When a configurationally random alloy of CuInxAl1−xTe2 (x = 0.9) [I-42d] is calculated with HSE06, the calculated band gap Eg is 1.13 eV.
When a neutral Te vacancy in alpha-germanium monotelluride [R3m] (Te-rich) is calculated with r2SCAN+rVV10, the net moment change is 0.0 Bohr magnetons.
When Ga on Be's site in BeTe [F-43m] (in the growth that favours it most) is calculated with r2SCAN with HSE06 band edges, the E_form at the VBM (q = +1) is -0.43 eV and the E_form at the VBM (q = -1) is 3.83 eV.
We ran r2SCAN+rVV10 on hexagonal SrSeHI [P6_3mc] and found that its cell volume per atom is 31.3 Å^3/atom.